Computed values

compound & space group & case & functional & result & observed \\
\hline
Mo$_{6}$AgNi & Pm$\bar{3}$ & - & PBEsol & volume per atom 14.8 Å³ per atom & - \\
omega-titanium & - & uniaxial [1$\bar{1}$00] strain of +2.4% & vdW-DF-cx & calculated band-gap energy 0.00 eV & unstrained Ti (hexagonal): band gap 0 eV (a metal, no gap) \\
RbKAlF$_{5}$ & Pmmm & - & r²SCAN & volume per atom 17.0 Å³ per atom & - \\
Mg$_{5}$S$_{4}$Se & I4/mmm & - & PBEsol & bulk modulus K 75 GPa & - \\